NH₃* → NH₂* + H* on Mo(111); harmonic transition-state theory on rev-vdW-DF2 (remark: this method missed its lab check on barriers); log10 of the forward rate constant in s⁻¹ (200 °C): 5.3; log10 of the forward rate constant in s⁻¹ (300 °C): 6.5; log10 of the forward rate constant in s⁻¹ (400 °C): 7.3; log10 of the backward rate constant in s⁻¹ (300 °C, per site at unit coverages): 0.0; log10 of the reaction probability per collision from the gas (300 °C): -0.2
CH₃CH₂CH₂CH₂* → CH₃CH₂CHCH₂* + H* on Ru(101̄1); harmonic transition-state theory on r²SCAN+rVV10//rev-vdW-DF2 (remark: the same calculation in rev-vdW-DF2 missed its lab check on barriers); log10 of the forward rate constant in s⁻¹ (200 °C): 11.8; log10 of the forward rate constant in s⁻¹ (300 °C): 12.0; log10 of the forward rate constant in s⁻¹ (400 °C): 12.2; log10 of the backward rate constant in s⁻¹ (300 °C, per site at unit coverages): 6.5
CCHCHCHCCH₂CH₂CHO* → CCHCHCHCCH₂CH₂CO* + H* on Rh(111); harmonic transition-state theory on rev-vdW-DF2 (remark: this method missed its lab check on barriers); log10 of the forward rate constant in s⁻¹ (200 °C): 13.0; log10 of the forward rate constant in s⁻¹ (300 °C): 13.1; log10 of the forward rate constant in s⁻¹ (400 °C): 13.1; log10 of the backward rate constant in s⁻¹ (300 °C, per site at unit coverages): 6.0